First-principles data

Task: estimate the MACE-MPA-0 (machine-learned potential) result for rhombohedral Mg2TiSnO6 in R3, #146.
Answer: transverse speed of sound in a polycrystal 4.042 km/s and elastic Debye temperature 599.7 K